N/Al(110) with 1.1 N atoms nm⁻² adsorbed on the originally clean surface (lateral cell area of 0.90 nm²) was studied in r2SCAN+rVV10 (remark: from a provisional projection), where its avg. ICOHP (Al–Al back bonds, intact), before modification, surface Al binding 1 added N equals -1.96 eV and its ICOHP_avg,after of retained Al–Al back bonds for surface Al coordinated by 1 added N equals -1.63 eV.